Calculated properties

CaMgS2 (P4/mmm) by rMGGAC → calculated minimum direct band gap 3.585 eV
Ga2Al2BP5 (R3m) by DD-RSH-CAM+SOC → calculated minimum direct band gap 1.665 eV
Mg5ZnO6 (P4/mmm) by DFT-HSE06 → calculated minimum direct band gap 5.533 eV
ScAlN2 (R-3m), +2% biaxial strain in the (0001) plane by DFT (LDA) → calculated minimum direct band gap 1.581 eV